Zr2MoRu3Si3 (Amm2), (001) biaxial strain, ε = +1.5% by PBEsol => mean atomic volume 15.2 Å3/atom